compound, functional, shortest bond from adsorbate Ti to surface N [Å], shortest bond from adsorbate Ti to surface Ti [Å], shortest bond from adsorbate I to surface Ti [Å], shortest bond from adsorbate N to surface Ti [Å], longest Ti-I bond length within the adsorbate [Å], Ti-N bond length within the adsorbate [Å]
adsorbed Ti(NH2)I4 on N/Ti-terminated TiN(100), rev-vdW-DF2, 2.14, 3.06, 2.81, 2.10, 2.85, 2.08